Calculated properties

According to r2SCAN, K_Ga in β-Ga2O3 [C2/m, monoclinic] (defect with net charge -2 on a six-coordinate (octahedral) Ga site) has a K off-centering distance d_off of 0.24 Å.